We ran transition-state theory on optB88-vdW//r2SCAN+rVV10 on the reaction MoO2Cl2 → MoO2Cl* + Cl* at a full inhibitor layer of butyl(dimethylamino)dimethylsilane (bound by SiMe2(nBu)(NMe2) → SiC8H20N* + ½ H2; 2.0 per nm²) on bare Mo(110) surface (A = 1.54 nm², P = 10 Pa) (remark: not checked against measurements; an upper limit; the inhibitors move aside, over an unknown barrier; with estimated vibrations) and found that its base-10 logarithm of the reactive sticking coefficient, 400 °C is 0.0.